Computed values

At the rigid-ion Morse (force field) level, Ba<sub>3</sub>O<sub>12</sub>Sn<sub>2</sub>SrZr<sub>2</sub> [#107] (remark: doubtful: the cell and its end members may not have kept one structure) shows an energy of mixing from Ba2ZrSnO6 and Sr2ZrSnO6 in the P4/mmm structure of 0.529 meV/atom.